hexagonal YbMgSn (P-62m); r²SCAN; NN Mg–Sn separation: 2.92 Å; NN Yb–Sn separation: 3.23 Å